When Nd₂ZnSi₃ (space group P6/mmm, hexagonal) is calculated with r2SCAN, the crystallographic density D_x is 5.90 g/cm3, the decomposition energy ΔE_d (compound minus competing phases) is 18 meV/atom and the DOS at E_F is 0.24 per eV per atom.

When AgZn₂InPo₄ (space group I-42m, tetragonal) is calculated with r2SCAN, the bulk modulus K is 39 GPa.

We ran r²SCAN+U on Sr₁₂Co₁₀O₂₇ (space group P1, triclinic) and found that its cell volume per atom is 13.7 A^3/atom.

When CuGa2Te4 (space group I-42m) is calculated with r²SCAN+rVV10, the crystallographic density D_x is 5.89 g/cm3, the decomposition energy ΔE_d (compound minus competing phases) is 39 meV/atom, the cohesive energy of the solid is 3.17 eV atom⁻¹ and the DOS at E_F is 0.48 per eV per atom.

When rock salt ScN (space group Fm-3m, cubic) is calculated with r2SCAN, the E_f is -2.18 eV atom⁻¹. Measurements on ScN (Fm-3m) find a formation enthalpy of -284.5 kJ/mol (single crystal, 298 K).

When Na₈SnO₆ (space group P6₃cm, hexagonal) (temperature: 300) is calculated with Boltzmann equation in the hybrid HSE06, the HSE06-BTE ⟨κ_l⟩ at 300 K is 2.89 W/m-K, the lattice thermal conductivity along the least conductive direction at 300 K (BTE, HSE06) is 2.78 W/m-K, the anisotropy factor κ_lat(max)/κ_lat(min) at T = 300 K from the BTE with the HSE06 hybrid functional is 1.06, the average phonon linewidth-to-frequency ratio at 300 K from the Boltzmann transport equation with HSE06 is 4.11 % and the relative coherence contribution to the lattice thermal conductivity at 300 K (BTE, HSE06) is 17.62 %.

We ran r2SCAN on TiNb₃C₄ (space group R-3m, rhombohedral) and found that its E_f is -0.74 eV atom⁻¹.

We ran r²SCAN+rVV10 on a (11-3)-oriented K₃In₄Bi₄ surface (space group C2/m, monoclinic) and found that its workfunction is 3.66 eV.